First-principles data

When the N_O-C_O associate in ferroelectric orthorhombic hafnium dioxide (defect charge -1, O site with CN = 4, C1 point symmetry) is calculated with r2SCAN, the bond length C-N (at the defect) is 1.620 Å and the net spin moment is 0 μB.
We ran PBEsol on C on B's site next to a vacancy of B in h-BN (P63/mmc) (at the measured lattice, charge -2, C1 symmetry) and found that its bond length C-N (the shortest at the defect) is 1.284 Å.